InGaAl2Sb4 (P-42m) by PBEsol → bulk modulus 50 GPa
H$_4$PbNCl$_3$ (R3) by PBEsol → bulk modulus 28 GPa